Simulation summary

We ran r²SCAN, from the Fermi surface on Na2In3Ge (space group P3m1) and found that its average plasma frequency is 3.49 eV.
When TiMo$_{3}$ (space group Immm) is calculated with r²SCAN, from the Fermi surface, the average plasma frequency is 6.05 eV.
We ran r²SCAN, from the Fermi surface on Ta2S (space group Pbcm) and found that its average plasma frequency is 1.61 eV.
When Li$_{2}$SrAg$_{2}$ (space group I4/mmm) is calculated with r²SCAN, from the Fermi surface, the average plasma frequency is 5.10 eV.
We ran r²SCAN, from the Fermi surface on CaNi$_{4}$B (space group P6/mmm) and found that its average plasma frequency is 3.16 eV.
When Cu3Au-type TiPt$_{3}$ is calculated with r²SCAN, from the Fermi surface, the average plasma frequency is 2.46 eV.
When Ba$_{3}$Ag$_{2}$ (space group R$\bar{3}$) is calculated with r²SCAN+rVV10, from the Fermi surface, the average plasma frequency is 1.74 eV.
When YCoSi2 (space group Cmcm) is calculated with r²SCAN, from the Fermi surface, the average plasma frequency is 4.65 eV.
When CoNiSi$_{4}$ (space group R$\bar{3}$m) is calculated with r²SCAN, from the Fermi surface, the average plasma frequency is 5.72 eV.
We ran r²SCAN, from the Fermi surface on Li$_{6}$Au$_{3}$Tl (space group P2$_{1}$/m) and found that its average plasma frequency is 3.63 eV.
When Sc$_{5}$SbSe$_{4}$ (space group Immm) is calculated with r²SCAN, from the Fermi surface, the average plasma frequency is 4.59 eV.
When ZrOsSi (space group Pnma) is calculated with r²SCAN, from the Fermi surface, the average plasma frequency is 0.94 eV.